First-principles data

When CNTa2 (space group P-3m1) is calculated with DFT (r2SCAN), the ρ is 14.78 g/cm^3, the average distance from each atom to its closest neighbor is 2.196 angstrom, the length of lattice vector a is 3.024 angstrom, the c-axis lattice parameter is 16.51 angstrom and the average nearest-neighbor distance at the 6-coordinate Ta site is 2.223 angstrom.

We ran DFT (PBEsol) on ordered ScHf0.5Zr1.5Al3 (space group P1) (remark: doubtful: it relaxed to a cell whose proportions differ from the given one's by over 8%) and found that its D(E) averaged from about 0.4 eV below to about 0.4 eV above EF is 0.764 states/eV per atom and its ΔE relative to the Imm2 ordered structure (33% unlike pairs) is -2.703 meV/atom.